Relaxed structures from a DFT study of Ni on Ga's site at the As core of the Lomer edge dislocation in GaAs (F-43m)

They can include metastable forms and reference structures, such as a clean host or a free molecule. Learned potentials proposed many of the starting structures, and made any amorphous part.

The defect in the dipole's cell (As280Ga279Ni, charge -2, net moment 1 μB), relaxed in r2SCAN:
560
Lattice="19.9079 -20.1493 -2.0116 19.9108 20.1493 1.9971 0 0 16.0337" pbc="T T T"
Ga 19.941 -18.002 -0.007
As 22.039 -16.566 -0.008
As 18.063 -16.512 -0.007
Ga 24.431 -12.283 -0.009
Ga 20.439 -12.249 -0.007
Ga 16.541 -12.143 -0.006
Ga 12.624 -11.981 -0.005
As 26.51 -10.885 -0.009
As 18.529 -10.755 -0.006
As 22.453 -10.813 -0.008
As 10.608 -10.678 -0.004
As 14.634 -10.68 -0.006
Ga 8.634 -6.678 -0.003
Ga 12.6 -6.676 -0.005
Ga 16.504 -6.562 -0.006
Ga 20.378 -6.472 -0.008
Ga 24.387 -6.462 -0.01
Ga 28.467 -6.374 -0.011
Ga 32.568 -6.375 -0.011
As 10.616 -5.363 -0.004
As 6.728 -5.225 -0.003
As 14.506 -5.225 -0.005
As 18.362 -5.037 -0.006
As 22.326 -5.025 -0.008
As 26.363 -4.971 -0.008
As 34.684 -4.972 -0.011
As 30.52 -4.854 -0.009
Ga 9.404 -1.237 -0.004
Ga 11.84 -1.237 -0.004
Ga 5.555 -0.822 -0.001
Ga 15.696 -0.818 -0.005
Ga 1.538 -0.742 0
Ga 19.726 -0.729 -0.002
Ga 37.315 -0.697 -0.012
Ga 23.798 -0.648 0.001
Ga 27.723 -0.599 -0.031
Ga 33.214 -0.614 -0.009
As 25.644 0.907 0.117
As 19.552 -19.405 1.997
Ga 18.285 -15.096 1.996
Ga 22.254 -15.142 1.996
As 20.325 -13.673 1.996
As 24.344 -13.739 1.995
As 16.468 -13.521 1.998
Ga 18.533 -9.359 1.998
Ga 22.459 -9.363 1.995
Ga 26.501 -9.391 1.994
Ga 30.521 -9.4 1.993
Ga 10.613 -9.337 2
Ga 14.626 -9.334 1.998
As 8.604 -8.019 2.001
As 12.622 -8.019 1.999
As 16.578 -7.933 1.999
As 20.473 -7.899 1.997
As 24.467 -7.927 1.995
As 28.511 -7.876 1.994
Ga 10.619 -4.03 2
Ga 6.847 -3.864 2.001
Ga 14.395 -3.861 2
Ga 18.177 -3.62 1.997
Ga 22.157 -3.584 1.996
Ga 26.234 -3.5 1.994
Ga 34.811 -3.513 1.993
Ga 30.47 -3.345 1.993
As 8.795 -2.511 2
As 12.444 -2.514 2.001
As 5.122 -2.215 2.003
As 16.12 -2.215 1.998
As 20.065 -2.147 1.998
As 24.076 -2.109 1.996
As 36.985 -2.118 1.991
As 28.213 -1.988 1.994
As 32.811 -2.022 1.992
Ga 8.187 1.912 2.002
Ga 13.062 1.911 1.999
Ga 4.051 2.099 2.004
Ga 17.201 2.108 1.998
Ga 21.263 2.197 1.996
Ni 25.014 2.172 1.997
Ga 35.906 2.208 1.991
Ga 28.715 2.691 1.994
Ga 32.229 2.681 1.993
As 10.617 3.106 2.001
As 6.239 3.466 2.002
As 14.999 3.469 1.999
As 19.112 3.594 1.998
As 23.175 3.622 1.998
As 26.612 3.8 1.994
As 34.259 3.93 1.992
As 30.485 4.266 1.993
Ga 8.599 7.719 2.001
Ga 12.632 7.719 2
Ga 16.708 7.868 1.999
Ga 20.692 7.905 1.997
Ga 24.594 7.987 1.995
Ga 28.504 8.156 1.994
As 10.615 9.242 2.001
As 14.627 9.266 2
As 18.681 9.346 1.998
As 22.61 9.393 1.995
As 26.498 9.464 1.995
Ga 24.644 13.582 1.995
Ga 16.754 13.685 1.999
Ga 20.77 13.672 1.997
As 18.82 15.122 1.998
As 22.786 15.111 1.997
As 25.644 0.907 3.878
Ga 22.831 5.039 3.948
Ga 26.662 5.247 3.934
Ga 19.945 -18.003 4.001
As 22.041 -16.566 4
As 18.068 -16.512 4.001
Ga 24.431 -12.283 3.999
Ga 20.439 -12.249 4.001
Ga 16.541 -12.143 4.002
Ga 12.623 -11.983 4.001
As 26.51 -10.885 3.998
As 18.529 -10.755 4.002
As 22.453 -10.813 3.999
As 10.605 -10.683 4.001
As 14.633 -10.681 4.002
Ga 8.633 -6.678 4.005
Ga 12.6 -6.676 4.003
Ga 16.504 -6.562 4.003
Ga 20.379 -6.471 4.001
Ga 24.388 -6.461 4
Ga 28.468 -6.374 3.999
Ga 32.568 -6.375 3.997
As 10.616 -5.363 4.005
As 6.728 -5.224 4.005
As 14.506 -5.225 4.004
As 18.362 -5.037 4.001
As 22.327 -5.025 4
As 26.363 -4.971 3.997
As 34.685 -4.972 3.996
As 30.521 -4.853 3.997
Ga 9.404 -1.237 4.004
Ga 11.84 -1.237 4.005
Ga 5.555 -0.822 4.007
Ga 15.696 -0.818 4.001
Ga 1.538 -0.742 4.008
Ga 19.726 -0.728 3.997
Ga 37.315 -0.697 3.994
Ga 23.799 -0.649 3.99
Ga 27.722 -0.599 4.018
Ga 33.213 -0.613 3.994
As 7.753 0.529 4.006
As 13.49 0.528 4.003
As 3.677 0.694 4.008
As 17.57 0.697 3.999
As 21.614 0.753 3.989
As 35.424 0.817 3.994
As 29.258 1.328 3.985
As 31.749 1.343 3.995
Ga 10.617 4.633 4.005
Ga 6.402 4.91 4.006
Ga 14.834 4.913 4.003
Ga 18.89 5.016 3.997
Ga 34.361 5.303 3.994
Ga 30.508 5.573 3.989
As 8.58 6.212 4.005
As 12.65 6.213 4.004
As 16.793 6.416 4.004
As 20.808 6.494 4.003
As 24.66 6.615 3.998
As 28.488 6.815 3.99
As 32.523 6.832 3.995
Ga 14.636 10.757 4.004
Ga 18.681 10.786 4.004
Ga 22.61 10.783 3.998
Ga 26.513 10.808 3.996
As 16.672 12.225 4.004
As 20.67 12.249 4.002
As 24.563 12.215 3.999
As 12.627 12.274 4.005
Ga 22.981 16.523 4.001
Ga 19.005 16.554 4.002
As 21.092 18.001 4.001
Ga 25.147 2.151 5.946
As 19.551 -19.405 6.005
Ga 18.287 -15.096 6.005
Ga 22.256 -15.142 6.004
As 20.326 -13.673 6.005
As 24.345 -13.739 6.003
As 16.471 -13.52 6.007
Ga 18.532 -9.36 6.006
Ga 22.458 -9.365 6.004
Ga 26.501 -9.394 6.003
Ga 30.523 -9.402 6.002
Ga 10.611 -9.34 6.006
Ga 14.626 -9.335 6.006
As 8.605 -8.019 6.01
As 12.621 -8.02 6.007
As 16.578 -7.934 6.007
As 20.473 -7.9 6.005
As 24.467 -7.93 6.002
As 28.512 -7.879 6.002
Ga 10.619 -4.03 6.008
Ga 6.848 -3.863 6.009
Ga 14.395 -3.862 6.008
Ga 18.177 -3.62 6.004
Ga 22.155 -3.583 6.001
Ga 26.237 -3.513 6.006
Ga 34.815 -3.514 6
Ga 30.497 -3.36 6.007
As 8.795 -2.511 6.009
As 12.444 -2.514 6.009
As 5.122 -2.214 6.011
As 16.121 -2.215 6.005
As 20.064 -2.145 6.001
As 24.081 -2.108 5.992
As 36.987 -2.117 5.999
As 28.236 -2.02 5.999
As 32.817 -2.022 5.999
Ga 8.187 1.911 6.01
Ga 13.063 1.91 6.007
Ga 4.053 2.098 6.012
Ga 17.2 2.102 6.002
Ga 21.225 2.15 5.992
Ga 35.914 2.206 5.997
Ga 28.775 2.675 5.979
Ga 32.247 2.678 5.993
As 10.619 3.106 6.009
As 6.24 3.466 6.01
As 15.001 3.468 6.006
As 19.113 3.587 6.001
As 23.095 3.639 5.978
As 26.753 3.926 5.987
As 34.272 3.931 6
As 30.514 4.273 5.997
Ga 8.6 7.719 6.01
Ga 12.633 7.718 6.009
Ga 16.71 7.867 6.007
Ga 20.697 7.903 6.005
Ga 24.596 7.992 5.991
Ga 28.499 8.152 5.99
As 10.616 9.241 6.009
As 14.629 9.265 6.009
As 18.684 9.344 6.01
As 22.612 9.393 6.004
As 26.499 9.467 6.002
Ga 24.645 13.582 6.003
Ga 16.755 13.685 6.008
Ga 20.771 13.672 6.006
As 18.82 15.122 6.007
As 22.786 15.111 6.005
Ga 19.945 -18.004 8.01
As 22.042 -16.566 8.009
As 18.069 -16.512 8.01
Ga 24.431 -12.285 8.008
Ga 20.439 -12.249 8.009
Ga 16.542 -12.143 8.011
Ga 12.625 -11.983 8.012
As 26.511 -10.888 8.006
As 18.53 -10.755 8.011
As 22.453 -10.814 8.008
As 10.609 -10.679 8.013
As 14.634 -10.681 8.011
Ga 8.635 -6.678 8.014
Ga 12.599 -6.678 8.012
Ga 16.503 -6.562 8.011
Ga 20.377 -6.472 8.008
Ga 24.385 -6.468 8.008
Ga 28.471 -6.382 8.008
Ga 32.574 -6.382 8.007
As 10.617 -5.363 8.013
As 6.729 -5.224 8.014
As 14.506 -5.226 8.012
As 18.362 -5.037 8.009
As 22.327 -5.026 8.005
As 26.363 -4.98 8.006
As 34.686 -4.973 8.004
As 30.528 -4.865 8.007
Ga 9.404 -1.237 8.013
Ga 11.84 -1.237 8.013
Ga 5.555 -0.822 8.015
Ga 15.696 -0.82 8.01
Ga 1.538 -0.742 8.016
Ga 19.718 -0.739 8.007
Ga 23.761 -0.699 8.004
Ga 37.315 -0.698 8.003
Ga 27.817 -0.63 8.007
Ga 33.216 -0.619 8.002
As 7.753 0.529 8.014
As 13.491 0.528 8.011
As 3.677 0.694 8.016
As 17.57 0.696 8.008
As 21.609 0.747 8.004
As 25.648 0.82 8.005
As 35.423 0.818 8.003
As 29.273 1.345 7.999
As 31.759 1.347 8.003
Ga 10.62 4.632 8.013
Ga 6.403 4.91 8.015
Ga 14.839 4.91 8.011
Ga 18.897 5.005 8.006
Ga 22.861 5.033 7.99
Ga 26.674 5.286 7.993
Ga 34.365 5.303 8.003
Ga 30.516 5.57 8.001
As 8.582 6.212 8.013
As 12.655 6.211 8.012
As 16.802 6.411 8.011
As 20.823 6.475 8.006
As 24.665 6.626 8.004
As 28.507 6.83 8.004
As 32.528 6.834 8.004
Ga 14.638 10.755 8.013
Ga 18.683 10.785 8.014
Ga 22.612 10.784 8.007
Ga 26.514 10.809 8.006
As 16.673 12.224 8.013
As 20.671 12.249 8.01
As 24.564 12.215 8.008
As 12.629 12.272 8.012
Ga 22.982 16.524 8.009
Ga 19.007 16.555 8.011
As 21.093 18.001 8.009
As 19.551 -19.405 10.014
Ga 18.287 -15.096 10.014
Ga 22.255 -15.142 10.013
As 20.326 -13.674 10.013
As 24.345 -13.739 10.012
As 16.471 -13.52 10.015
Ga 18.532 -9.359 10.015
Ga 22.457 -9.367 10.012
Ga 26.501 -9.396 10.011
Ga 10.612 -9.34 10.019
Ga 14.626 -9.334 10.016
As 8.605 -8.019 10.018
As 12.621 -8.02 10.017
As 16.578 -7.933 10.016
As 20.473 -7.899 10.013
As 24.466 -7.932 10.012
As 28.512 -7.883 10.011
Ga 10.62 -4.03 10.017
Ga 6.848 -3.863 10.018
Ga 14.395 -3.862 10.016
Ga 18.175 -3.622 10.014
Ga 22.147 -3.595 10.013
Ga 26.232 -3.523 10.011
Ga 34.817 -3.517 10.009
Ga 30.509 -3.369 10.01
As 8.795 -2.511 10.017
As 12.444 -2.514 10.017
As 5.122 -2.214 10.02
As 16.12 -2.215 10.015
As 20.063 -2.147 10.014
As 24.072 -2.12 10.013
As 36.987 -2.118 10.007
As 28.235 -2.028 10.011
As 32.818 -2.023 10.009
Ga 8.187 1.911 10.019
Ga 13.064 1.909 10.016
Ga 4.053 2.098 10.021
Ga 17.199 2.099 10.014
Ga 21.216 2.141 10.014
Ga 25.139 2.185 10.013
Ga 35.916 2.205 10.007
Ga 28.785 2.675 10.01
Ga 32.25 2.678 10.009
As 10.62 3.105 10.017
As 6.241 3.466 10.019
As 15.003 3.467 10.016
As 19.113 3.584 10.015
As 23.083 3.638 10.014
As 26.765 3.931 10.011
As 34.275 3.931 10.009
As 30.519 4.276 10.01
Ga 8.601 7.717 10.018
Ga 12.636 7.716 10.017
Ga 16.715 7.863 10.015
Ga 20.708 7.89 10.014
Ga 24.596 7.994 10.012
Ga 28.505 8.159 10.011
As 10.618 9.239 10.017
As 14.633 9.262 10.016
As 18.692 9.336 10.015
As 22.612 9.393 10.012
As 26.5 9.466 10.012
Ga 24.645 13.583 10.012
Ga 16.756 13.685 10.016
Ga 20.772 13.673 10.014
As 18.822 15.122 10.015
As 22.787 15.112 10.013
Ga 19.945 -18.003 12.018
As 22.041 -16.566 12.017
As 18.068 -16.512 12.018
Ga 24.431 -12.285 12.016
Ga 20.438 -12.25 12.018
Ga 16.541 -12.143 12.02
Ga 12.624 -11.983 12.023
As 26.51 -10.888 12.016
As 18.529 -10.755 12.019
As 22.452 -10.814 12.017
As 10.605 -10.682 12.024
As 14.633 -10.681 12.02
Ga 8.634 -6.678 12.023
Ga 12.6 -6.676 12.02
Ga 16.504 -6.562 12.02
Ga 20.377 -6.472 12.018
Ga 24.385 -6.468 12.015
Ga 28.47 -6.382 12.014
Ga 32.574 -6.383 12.012
As 10.616 -5.363 12.021
As 6.729 -5.224 12.022
As 14.507 -5.225 12.02
As 18.362 -5.037 12.019
As 22.327 -5.026 12.02
As 26.363 -4.98 12.016
As 34.687 -4.974 12.013
As 30.528 -4.865 12.013
Ga 9.404 -1.237 12.022
Ga 11.84 -1.237 12.022
Ga 5.555 -0.822 12.024
Ga 15.695 -0.82 12.02
Ga 1.538 -0.743 12.025
Ga 19.718 -0.739 12.021
Ga 23.76 -0.699 12.022
Ga 37.315 -0.698 12.012
Ga 27.818 -0.63 12.015
Ga 33.217 -0.619 12.016
As 7.753 0.529 12.023
As 13.491 0.528 12.02
As 3.677 0.694 12.025
As 17.57 0.696 12.02
As 21.609 0.747 12.023
As 25.647 0.82 12.023
As 35.423 0.818 12.012
As 29.273 1.345 12.022
As 31.76 1.347 12.016
Ga 10.62 4.632 12.022
Ga 6.403 4.909 12.023
Ga 14.839 4.91 12.021
Ga 18.897 5.005 12.023
Ga 22.861 5.033 12.037
Ga 26.675 5.286 12.03
Ga 34.365 5.303 12.014
Ga 30.516 5.57 12.02
As 8.582 6.211 12.022
As 12.655 6.211 12.021
As 16.801 6.411 12.02
As 20.823 6.475 12.022
As 24.666 6.627 12.019
As 28.507 6.83 12.018
As 32.528 6.834 12.014
Ga 10.617 10.744 12.022
Ga 14.64 10.752 12.02
Ga 18.684 10.784 12.017
Ga 22.613 10.784 12.018
Ga 26.514 10.809 12.017
As 16.674 12.223 12.018
As 20.672 12.249 12.017
As 24.564 12.215 12.016
As 12.632 12.267 12.021
Ga 22.981 16.524 12.018
Ga 19.007 16.554 12.019
As 21.092 18.001 12.018
As 19.552 -19.405 14.023
Ga 18.285 -15.096 14.023
Ga 22.254 -15.142 14.022
As 20.325 -13.674 14.022
As 24.344 -13.739 14.021
As 16.469 -13.521 14.024
Ga 18.532 -9.36 14.023
Ga 22.458 -9.365 14.021
Ga 26.501 -9.394 14.019
Ga 30.522 -9.402 14.018
Ga 10.613 -9.337 14.026
Ga 14.626 -9.334 14.024
As 8.604 -8.019 14.026
As 12.622 -8.019 14.024
As 16.578 -7.933 14.024
As 20.473 -7.9 14.022
As 24.466 -7.93 14.021
As 28.511 -7.879 14.02
Ga 10.619 -4.03 14.026
Ga 6.848 -3.864 14.026
Ga 14.395 -3.861 14.025
Ga 18.177 -3.62 14.024
Ga 22.155 -3.584 14.024
Ga 26.236 -3.513 14.016
Ga 34.816 -3.515 14.018
Ga 30.498 -3.362 14.014
As 8.795 -2.511 14.026
As 12.444 -2.514 14.026
As 5.122 -2.215 14.028
As 16.121 -2.215 14.024
As 20.064 -2.145 14.027
As 24.08 -2.109 14.033
As 36.987 -2.118 14.017
As 28.236 -2.022 14.022
As 32.818 -2.022 14.02
Ga 8.187 1.911 14.028
Ga 13.063 1.91 14.025
Ga 4.053 2.098 14.029
Ga 17.2 2.102 14.026
Ga 21.224 2.15 14.035
Ga 35.914 2.206 14.018
Ga 28.775 2.675 14.042
Ga 32.248 2.679 14.026
As 10.619 3.105 14.026
As 6.24 3.466 14.027
As 15.001 3.468 14.026
As 19.113 3.587 14.029
As 23.094 3.639 14.049
As 26.753 3.927 14.036
As 34.273 3.931 14.018
As 30.515 4.273 14.024
Ga 8.6 7.717 14.027
Ga 12.634 7.717 14.025
Ga 16.711 7.866 14.024
Ga 20.698 7.902 14.023
Ga 24.596 7.993 14.032
Ga 28.5 8.153 14.03
As 10.616 9.239 14.026
As 14.63 9.264 14.025
As 18.684 9.343 14.02
As 22.612 9.394 14.021
As 26.499 9.467 14.021
Ga 24.645 13.583 14.021
Ga 16.757 13.684 14.023
Ga 20.772 13.672 14.022
As 18.821 15.122 14.023
As 22.787 15.111 14.021
Ga 25.146 2.153 14.082
As 7.753 0.529 16.032
As 13.49 0.528 16.029
As 3.677 0.694 16.033
As 17.57 0.697 16.029
As 21.614 0.753 16.038
As 35.424 0.817 16.021
As 29.258 1.328 16.037
As 31.751 1.343 16.024
Ga 10.617 4.633 16.03
Ga 6.402 4.91 16.032
Ga 14.834 4.912 16.029
Ga 18.89 5.017 16.032
Ga 34.361 5.303 16.023
Ga 30.508 5.574 16.03
As 8.58 6.212 16.031
As 12.65 6.212 16.03
As 16.793 6.416 16.028
As 20.808 6.493 16.024
As 24.66 6.615 16.025
As 28.489 6.816 16.03
As 32.524 6.832 16.023
Ga 14.637 10.756 16.029
Ga 18.681 10.786 16.026
Ga 22.61 10.783 16.027
Ga 26.513 10.808 16.027
As 16.672 12.224 16.028
As 20.67 12.249 16.026
As 24.563 12.215 16.024
As 12.628 12.272 16.031
Ga 22.981 16.523 16.026
Ga 19.006 16.554 16.027
As 21.092 18.001 16.026
Ga 22.832 5.037 16.08
Ga 26.662 5.249 16.088
